Task: estimate the optB88-vdW//rev-vdW-DF2 result for the reaction SiH4* → SiH3* + H* on Mo(321) precovered with 10.8 F per nm² (1.11 nm² cell) (remark: the same calculation in rev-vdW-DF2 missed its lab check on clean surfaces' barriers; the saddle has no imaginary mode on a rigid slab; the layer rearranges into a higher form than its reference, and a lower one may exist).
Answer: apparent activation barrier, referenced to the gas-phase reactant -0.40 eV